bare (100) face of TiN vs. amorphous SiO$_{2}$ with 4.1 OH per nm², initial uptake of tricarbonyl(trimethylenemethane)ruthenium after the inhibitor trichloro(propyl)silane (100 Pa; a full layer wherever it stays), precursor pressure at the surface 10 Pa by transition-state theory on rev-vdW-DF2//r2SCAN+rVV10 (no better than guessing on published processes) (remark: this method missed its lab check on sticking probabilities; first steps on ideal surfaces, not a film's selectivity; one patch of a glass that a learned potential made; the reference surface relaxed to a lower form; the slab has a lower form; this approach missed its lab check on selectivity; uptake on TiN(100) is rough) -> log₁₀ of the uptake selectivity ratio, TiN(100) over SiO$_{2}$, at 150 °C -5.7